Compound, System, Functional, Remark, Result
a free-standing (110) film of 2 cation layers cut from tetragonal (P42/nmc) HfO2, "indexed on a 3.6 × 3.6 × 5.2 Å cell, with 2 × (O replaced by 2 F) on each face per 26 Å² cell", r2SCAN+rVV10, "not checked against measurements; the film left that phase as it relaxed, and what it became depends on the search", "ECN of cation layer 1 from each surface, averaged over the two sides 6.9"
vacuum-separated Hf0.5Zr0.5O2 (110) slab containing 6 cation planes and constructed from the tetragonal structure (space group P42/nmc), "indexed with a = 3.6 Å, b = 3.6 Å, c = 5.2 Å, Hf and Zr on alternating planes, each surface with 1 × (2 F in place of one O) per 26 Å²", r2SCAN+rVV10, not checked against measurements; it may have no barrier to the lower form; only metastable, "effective coordination number CN_eff for cation plane 1, starting from the termination with the higher vacuum level 6.1; effective coordination number CN_eff for cation plane 2, starting from the termination with the higher vacuum level 6.9; effective coordination number CN_eff for cation plane 3, starting from the termination with the higher vacuum level 6.6; effective coordination number CN_eff for cation plane 4, starting from the termination with the higher vacuum level 6.7; effective coordination number CN_eff for cation plane 5, starting from the termination with the higher vacuum level 7.0; effective coordination number CN_eff for cation plane 6, starting from the termination with the higher vacuum level 6.1"
freestanding (001)-oriented monoclinic ZrO2 (P21/c) thin film with a thickness of 6 cation layers, "added O coverage of 1 per 27 Å² on each face, bound as peroxide", r2SCAN+rVV10, not checked against measurements, "ECN of cation layer 1 from each surface, averaged over the two sides 5.9; ECN of cation layer 2 from each surface, averaged over the two sides 6.4; ECN of cation layer 3 from each surface, averaged over the two sides 6.5"
a free-standing (101) film of 6 cation layers cut from rutile (P42/mnm) TiO2, "2×1 cell, with 5 H2O taken up on each face per 50 Å² cell", r2SCAN+rVV10, not checked against measurements; some molecules are loosely bound and turn easily; sensitive to the arrangement of H, "effective coordination number CN_eff for cation plane 1, starting from the termination with the higher vacuum level 5.4; effective coordination number CN_eff for cation plane 2, starting from the termination with the higher vacuum level 5.9; effective coordination number CN_eff for cation plane 3, starting from the termination with the higher vacuum level 5.9; effective coordination number CN_eff for cation plane 4, starting from the termination with the higher vacuum level 5.9; effective coordination number CN_eff for cation plane 5, starting from the termination with the higher vacuum level 5.9; effective coordination number CN_eff for cation plane 6, starting from the termination with the higher vacuum level 5.4"
substrate-free alpha-Al2O3 film (R-3c corundum) with (10-10) orientation and 9 layers of cations, "pristine surface, indexed using lattice parameters 4.8, 4.8 and 13.0 Å", r2SCAN+rVV10, not checked against measurements, "ECN of cation layer 1 from each surface, averaged over the two sides 3.8; ECN of cation layer 2 from each surface, averaged over the two sides 5.0; ECN of cation layer 3 from each surface, averaged over the two sides 5.5; ECN of cation layer 4 from each surface, averaged over the two sides 5.7; ECN of cation layer 5 from each surface, averaged over the two sides 5.9"
a free-standing (01-11) film of 6 cation layers cut from hexagonal (P-3m1) La2O3, "indexed on a 3.9 × 3.9 × 6.1 Å cell, in-plane lattice relaxed, with areas as cut, bare", r2SCAN+rVV10, not checked against measurements, "ECN of cation layer 1 from each surface, averaged over the two sides 5.1; ECN of cation layer 2 from each surface, averaged over the two sides 6.0; ECN of cation layer 3 from each surface, averaged over the two sides 5.9"
substrate-free (001) film of beta-Ga2O3 (C2/m) made up of 6 cationic layers, "indexed on a 12.2 × 3.0 × 5.8 Å cell, 2×1 cell, with 2 × (O replaced by NH) on each face per 37 Å² cell", r2SCAN+rVV10, not checked against measurements, "ECN of cation layer 1 from each surface, averaged over the two sides 3.9; ECN of cation layer 2 from each surface, averaged over the two sides 4.6; ECN of cation layer 3 from each surface, averaged over the two sides 4.9"